First-principles data

## MgZnO2 (Pmc21), Gd on Zn's site, an ordered alloy
DD-RSH-CAM results
remark: a further charge may be stable; this method missed its lab check
maximum stable charge state: 1 e
lowest charge state that is stable: 0.00 e

## YAG (Al5O12Y3) (Ia-3d), arsenic incorporated on the oxygen sublattice (AsO)
HSE06 results
remark: a charge may not be stable; the carriers may be the host's own; a further charge may be stable; not checked against measurements
maximum stable charge state: 7 e

## MgZn7Se8 (magnesium zinc selenide) (F-43m), tin incorporated on the zinc sublattice (SnZn), atomically ordered alloy, substitution at the 4b Wyckoff site, 4 neighbouring Se atoms, average site–Se distance 2.47 Å
DD-RSH-CAM results
remark: a further charge may be stable
maximum stable charge state: 2 e
lowest charge state that is stable: 0.00 e

## rutile GeO2 (P42/mnm), interstitial Pd
r2SCAN with HSE06 band edges results
remark: a further charge may be stable; a lower state may be missing
maximum stable charge state: 4 e
lowest charge state that is stable: 0.00 e

## InAl3P4 (indium aluminum phosphide) (P-43m), magnesium incorporated on the aluminum sublattice (MgAl), chemically ordered alloy
HSE06 results
remark: a further charge may be stable; not checked against measurements
maximum stable charge state: 0.00 e
lowest charge state that is stable: -1 e

## MgZnSe2 (magnesium zinc selenide) (P-4m2), palladium interstitial (Pd_i), chemically ordered alloy
r2SCAN+rVV10 with HSE06 band edges results
remark: a lower state may be missing; a further charge may be stable
maximum stable charge state: 2 e
lowest charge state that is stable: 0.00 e

## zincblende GaP (F-43m), platinum incorporated on the gallium sublattice (PtGa)
HSE06 results
maximum stable charge state: 1 e

## InAl3As4 (indium aluminum arsenide) (P-43m), palladium interstitial (Pd_i), chemically ordered alloy
HSE06 results
remark: a lower state may be missing; a charge may not be stable; this method missed its lab check
maximum stable charge state: 1 e
lowest charge state that is stable: 0.00 e

## B-Nb2O5, fluorine interstitial (F_i)
HSE06 results
remark: a lower state may be missing; the guest may have taken a host atom's site; a further charge may be stable; this method missed its lab check
maximum stable charge state: 4 e

## tetragonal O3PbTi (P4mm), bromine incorporated on the oxygen sublattice (BrO), Wyckoff 1b site, 1-fold coordinated by Ti, mean neighbour distance 1.76 Å
HSE06 results
remark: a further charge may be stable; this method missed its lab check
maximum stable charge state: 1 e
lowest charge state that is stable: 0.00 e

## inverse spinel O4SnZn2 (P4_122), barium incorporated on the tin sublattice (BaSn)
HSE06 results
remark: the carriers may be the host's own; a charge may not be stable; a further charge may be stable
maximum stable charge state: 3 e

## Mg3CdTe4 (magnesium cadmium telluride) (P-43m), scandium incorporated on the magnesium sublattice (ScMg), chemically ordered alloy
r2SCAN+rVV10 with HSE06 band edges results
remark: a further charge may be stable; this method missed its lab check
maximum stable charge state: 1 e
lowest charge state that is stable: 0.00 e